First-principles data

## Hf5Zn (Cmmm), Mo incorporated on the Hf sublattice (MoHf) (site 1 of 3), 1 out of 30
DFT (PBEsol) results
density of states within about 0.4 eV of the Fermi level: 1.000 states/eV per atom